Simulation summary

rhombohedral ZnSn3Sb4 (space group R3m, no. 160) by hybrid DFT (HSE06) -> computed band gap with spin-orbit coupling 0.00 eV
rhombohedral La2Au15Sn2 (space group R-3m, no. 166) by DFT (r2SCAN) -> computed band gap with spin-orbit coupling 0.00 eV
monoclinic Rh3PtB (space group C2/m, no. 12) by DFT (r2SCAN) -> computed band gap with spin-orbit coupling 0.00 eV
cubic V6NiAu (space group Pm-3, no. 200) by DFT (r2SCAN) -> computed band gap with spin-orbit coupling 0.00 eV
tetragonal Sr2Pt4AgSn3 (space group P-4m2, no. 115) by DFT (r2SCAN) -> computed band gap with spin-orbit coupling 0.00 eV
rhombohedral La6TeBr8 (space group R-3, no. 148) by hybrid DFT (HSE06) -> computed band gap with spin-orbit coupling 0.00 eV
tetragonal MnPd15Sb4 (space group P4/mmm, no. 123) by DFT (r2SCAN) -> computed band gap with spin-orbit coupling 0.00 eV
Ba2BiSb (space group Amm2) by hybrid DFT (HSE06) -> computed band gap with spin-orbit coupling 0.00 eV
Ta4Nb3Au (space group Pmmm) by DFT (r2SCAN) -> computed band gap with spin-orbit coupling 0.00 eV
orthorhombic La3Sn2O (space group Pnma, no. 62) by hybrid DFT (HSE06) -> computed band gap with spin-orbit coupling 0.00 eV
orthorhombic Bi2CuSnS5 (space group Cmc2_1, no. 36) by hybrid DFT (HSE06) -> computed band gap with spin-orbit coupling 0.00 eV
orthorhombic LaAu10Al2 (space group Fmmm, no. 69) by DFT (r2SCAN) -> computed band gap with spin-orbit coupling 0.00 eV
monoclinic WAl3 (space group C2/m, no. 12) by DFT (r2SCAN) -> computed band gap with spin-orbit coupling 0.00 eV
Li4PdPtH4 (space group P4/mmm) by hybrid DFT (HSE06) -> computed band gap with spin-orbit coupling 0.00 eV
Sb3O7 (space group Imma) by hybrid DFT (HSE06) -> computed band gap with spin-orbit coupling 0.00 eV
monoclinic Co2PtNb4Se12 (space group C2/m, no. 12) by r2SCAN+rVV10 -> computed band gap with spin-orbit coupling 0.00 eV
orthorhombic IrPdGe2 (space group Pmn2_1, no. 31) by DFT (r2SCAN) -> computed band gap with spin-orbit coupling 0.00 eV
orthorhombic NiPt6Cu2 (space group Fmmm, no. 69) by DFT (r2SCAN) -> computed band gap with spin-orbit coupling 0.00 eV
Pd7SnAs2Te2 (space group I4/mmm) by hybrid DFT (HSE06) -> computed band gap with spin-orbit coupling 0.00 eV
orthorhombic Ca3YSb2 (space group Immm, no. 71) by r2SCAN+rVV10 -> computed band gap with spin-orbit coupling 0.00 eV
orthorhombic Cs2Au3Tl (space group Pmma, no. 51) by hybrid DFT (HSE06) -> computed band gap with spin-orbit coupling 0.00 eV
ThCuSi (space group P-6m2) by DFT (r2SCAN) -> computed band gap with spin-orbit coupling 0.00 eV
Pd6PtAu (space group P4/mmm) by DFT (r2SCAN) -> computed band gap with spin-orbit coupling 0.00 eV
hexagonal Y2PdSb2 (space group P6_3mc, no. 186) by hybrid DFT (HSE06) -> computed band gap with spin-orbit coupling 0.00 eV
rhombohedral Ba2Pt6BAs (space group R-3m, no. 166) by DFT (r2SCAN) -> computed band gap with spin-orbit coupling 0.00 eV
Nb2W4Mo3 (space group P-3m1) by DFT (r2SCAN) -> computed band gap with spin-orbit coupling 0.00 eV
tetragonal Mg4Ga2Bi (space group I-4m2, no. 119) by DFT (r2SCAN) -> computed band gap with spin-orbit coupling 0.00 eV
Pt5SnSi (space group P4/mmm) by DFT (r2SCAN) -> computed band gap with spin-orbit coupling 0.00 eV
Ca2Ir3As4 (space group Fmmm) by DFT (r2SCAN) -> computed band gap with spin-orbit coupling 0.00 eV
K2MnCr2Te6 (space group C2/m) by r2SCAN+rVV10 -> computed band gap with spin-orbit coupling 0.00 eV
orthorhombic La5Ge2Bi2 (space group Cmce, no. 64) by r2SCAN+rVV10 -> computed band gap with spin-orbit coupling 0.00 eV
hexagonal Y9Mg4Ir (space group P6_3/mmc, no. 194) by DFT (r2SCAN) -> computed band gap with spin-orbit coupling 0.00 eV